First-principles data

At the MS1 level, Ag4PbSiS6 in Cm shows a ΔE_mix vs. Cmc21 Ag2PbS3 and Cmc21 Ag2SiS3 of 2.085 meV/atom.